{"compound": "5-layer stack of BN in Ab Ba Cb Bc Cb stacking", "system": "stacking listed bottom to top, anions in uppercase", "method": "rev-vdW-DF2 with spin-orbit coupling", "remark": "not checked against measurements", "VBM energy at 0.93 of the way from Γ to K, with the vacuum level above the slab set to zero [eV]": -6.036, "wavefunction weight on layer 1 from the bottom at the valence band edge Ev [%]": 0.00, "wavefunction weight on layer 2 from the bottom at the valence band edge Ev [%]": 1, "wavefunction weight on layer 3 from the bottom at the valence band edge Ev [%]": 20, "wavefunction weight on layer 4 from the bottom at the valence band edge Ev [%]": 44, "wavefunction weight on layer 5 from the bottom at the valence band edge Ev [%]": 36}